1. LaAlSeS [Pm], -0.8% biaxial strain in the (001) plane: DFT-HSE06 longest La bond length in the first coordination shell 3.223 Å
2. orthorhombic LaGe₅ [No. 71], ε_biax = +0.75% in the (100) plane: DFT-r2SCAN longest La bond length in the first coordination shell 3.547 Å, out-of-plane strain ε_⊥ for the (100) orientation -0.492 %